* product complex of the gas-phase silylation Ni(CH2CHCH2)Cp + SiHCl3 → Ni(SiCl3)Cp + CH3CHCH2, singlet state: PW6B95-D3(BJ)//ωB97X-D3(BJ) (remark: not checked against measurements) relative enthalpy ΔH at 298 K (isolated reactants taken as zero) -94.9 kJ/mol